Cu2MgSiTe3S (11-2) surface (space group Cm) / r2SCAN+rVV10 / surface energy 0.54 J m⁻²
ScAlN2 (space group P3m1), (10-12) surface / DFT (r2SCAN) / surface energy 1.86 J m⁻²
HoScRe3Os (10-11) surface (space group P63mc) / DFT (r2SCAN) / surface energy 2.59 J m⁻²
YAc8Sc7O24 (10-1) surface (space group P-1) / DFT (r2SCAN) / surface energy 1.24 J m⁻²
ordered Cd0.25Zn0.75O (120) surface (space group Pmn21) / DFT (r2SCAN) / surface energy 1.06 J m⁻²
In2AlBAs4 (100) surface (space group I-4) / DFT (r2SCAN) / surface energy 0.91 J m⁻²
InP2O2N3 (021) surface (space group Cm) / DFT (r2SCAN) (remark: may be polar) / surface energy 1.36 J m⁻²
β-SnSe (space group Cmcm), (010) surface / r2SCAN+rVV10 / surface energy 0.26 J m⁻²
ThPaN2 (100) surface (space group P4/mmm) / DFT (r2SCAN) / surface energy 1.84 J m⁻²
CsLa2RuTe2 (11-23) surface (space group P-3m1) / DFT (r2SCAN) / surface energy 0.02 J m⁻²
Al3VO6 (space group P2/c), (001) surface / r2SCAN+U / surface energy 1.67 J m⁻²
Be49C17N10 (001) surface (space group Cm) / DFT (r2SCAN) / surface energy 1.28 J m⁻²
Pd6Hg2Sb (space group Cmmm), (010) surface / DFT (r2SCAN) / surface energy 0.92 J m⁻²
Zr6RuO (1-12) surface (space group P-1) / DFT (r2SCAN) / surface energy 1.73 J m⁻²
Ba2Pd3Ag8Cd6 (space group R-3m), (11-20) surface / DFT (r2SCAN) / surface energy 0.78 J m⁻²
rhombohedral KNbO3 (10-11) surface (space group R3m) / r2SCAN+rVV10 (remark: may be polar) / surface energy 1.11 J m⁻²
ordered IrTe0.5S1.5 (301) surface (space group Pnma) / r2SCAN+rVV10 / surface energy 0.90 J m⁻²
BaSrScGaSnO3 (100) surface (space group P4/nmm) / DFT (r2SCAN) / surface energy 0.66 J m⁻²
Er5Pd2Cu2 (110) surface (space group I4/mmm) / DFT (r2SCAN) / surface energy 1.15 J m⁻²
ScNbFeAl3 (02-21) surface (space group R3m) / DFT (r2SCAN) / surface energy 1.85 J m⁻²
TlInCl2 (110) surface (space group P213) / r2SCAN+rVV10 / surface energy 0.29 J m⁻²
Sr2PtBON (001) surface (space group P4/nmm) / r2SCAN+rVV10 / surface energy 0.82 J m⁻²
Ca5YWO7F5 (2-10) surface (space group P1) / r2SCAN+rVV10 / surface energy 0.94 J m⁻²
NaTaN2 (space group Pmmn), (021) surface / r2SCAN+rVV10 / surface energy 1.09 J m⁻²